r²SCAN+rVV10 gives the etch step (*O)2Si(OH)2 + HF(g) → (*O)SiF(OH)2 + *OH (HF breaking the Si-O back bond, with a neighbouring group of the surface as the proton's relay) on amorphous SiO<sub>2</sub> (4.1 OH/nm²) (at a site where one Si atom starts bonded to O at 1.60, O at 1.63, O at 1.64, O at 1.64 Å, 1.45 nm² cell) (remark: this method missed its lab check on barriers; one patch of a glass that a learned potential made; one site of one small amorphous model; the surface is metastable, as it has a lower form) an activation barrier (from the adsorbed state) of 2.07 eV, a transition-state energy (relative to the separated reactants) of 1.38 eV and a reverse barrier of 2.00 eV.